Computed values

ZnBeSi<sub>2</sub>N<sub>4</sub> (space group I-4) / DD-r2SCANH with spin-orbit coupling / excess of the least direct gap over the band gap by DD-r2SCANH: 0.17 eV